Calculated properties

r2SCAN+rVV10 predicts that NaTl2AsI6 (R3) has a sodium electric field gradient (Vzz) of 0.24 ×10²¹ V/m², an electric field gradient asymmetry η at the sodium nucleus of 0.00, a Na quadrupolar coupling magnitude of 0.599 MHz, a highest Na NQR frequency of 0.300 MHz, an arsenic electric field gradient (Vzz) of -0.50 ×10²¹ V/m² and an electric field gradient asymmetry η at the arsenic nucleus of 0.00.
r²SCAN predicts that SmHP₄O₁₂ (P-1) has a first-neighbor distance r(H–O) of 1.00 Å, a first-neighbor distance r(P–O) of 1.47 Å and a first-neighbor distance r(Sm–O) of 2.33 Å.
r²SCAN gives Fe₃Ge₂ (P-6m2) a reflectance at 450 nm of 48 %, a reflectance at 550 nm of 54 %, a reflectance at 633 nm of 57 % and a reflectance at 650 nm of 56 %.
r2SCAN+U shifted to the HSE06 gap predicts that Mn₅Si₃O₁₂ (I4₁/a) has a direct absorption onset at α = 1 μm⁻¹ of 2.90 eV, a calculated absorption edge offset above Eg of 0.11 eV, a direct absorption onset at α = 10 μm⁻¹ of 3.55 eV, a direct absorption coefficient at 589 nm of 0.00 per μm and a theoretical maximum power conversion efficiency of a 0.5 μm thick solar cell from direct absorption of 5.7 %.
r²SCAN predicts that Ca₃Pu₂TaN₆ (C2/m) has a first-neighbor distance r(Ta–N) of 2.16 Å, a first-neighbor distance r(Pu–N) of 2.37 Å and a first-neighbor distance r(Ca–N) of 2.44 Å.
r²SCAN gives Zr₂Co₅GaB₂ (P4/mbm) a Ga quadrupolar coupling magnitude of 18.4 MHz, a highest Ga NQR frequency of 9.18 MHz, a boron electric field gradient (Vzz) of -0.14 ×10²¹ V/m², an electric field gradient asymmetry η at the boron nucleus of 0.99, a B quadrupolar coupling magnitude of 0.136 MHz and a highest B NQR frequency of 0.078 MHz.
r²SCAN gives Nb₂Pd₉Al (P4/mmm) a formation energy of -0.47 eV atom⁻¹.
r2SCAN+rVV10 predicts that Ba₂Ag₃AuSb₄ (P-4m2) has a Sb 5s electron count per atom (filled states) of 1.8, a centre of gravity of the occupied Sb 5s states with respect to the Fermi energy of -9.37 eV, a Sb 5p electron count per atom (filled states) of 4.0 and a centre of gravity of the occupied Sb 5p states with respect to the Fermi energy of -2.81 eV.
r²SCAN predicts that YAg5S4 (Immm) has a first-neighbor distance r(Ag–S) of 2.53 Å and a first-neighbor distance r(Y–S) of 2.76 Å.
r²SCAN predicts that Y₆Mg₂₃Te (Fm-3m) has a G of 23.0 GPa, an E-modulus of 58.9 GPa, a Poisson's ratio ν of 0.28, a calculated density of 2.75 g/cm3, a bulk modulus (K) of 44.7 GPa and an AU of 1.5.
r²SCAN gives RuCuAl (Cmmm) an intraband plasma frequency of 4.51 eV, a vF,rms of 4.89 ×10⁵ m/s, a λ × ρ0 of 13.2 ×10⁻¹⁶ Ω m², a smallest principal plasma frequency of 3.23 eV, a largest principal value of ωp of 5.85 eV and a best-axis ρλ of 9.40 ×10⁻¹⁶ Ω m².
r2SCAN+rVV10 predicts that Np₂O₅Cl₄ (P-1) has a mh* (4° from a) of 2.8 m₀ and a hole mass mh at 9° off the b-axis of 5.4 m₀.
r²SCAN predicts that Ba3Ni2Sn7 (Cmmm) has an Im ε_inter at ħω = 0.5 eV of 53, an Im ε_inter at ħω = 0.75 eV of 41, an Im ε_inter at ħω = 1 eV of 35, an Im ε_inter at ħω = 1.25 eV of 24, an Im ε_inter at ħω = 1.5 eV of 20 and an Im ε_inter at ħω = 2 eV of 15.
r²SCAN predicts that CaFeAl₄ (Pmma) has a first-neighbor distance r(Fe–Al) of 2.35 Å and a first-neighbor distance r(Ca–Fe) of 3.00 Å.
r²SCAN gives La₂PtCuSn₄ (Amm2) an electronic density of states at the Fermi level N(EF) of 0.30 per eV per atom.
r²SCAN gives Sc₆FeGa₂ (P-62m) a mean-field ordering temperature of 711 K, a paramagnetic Curie temperature θp of 711 K and a spin wave (SW) bandwidth WSW of 269 meV.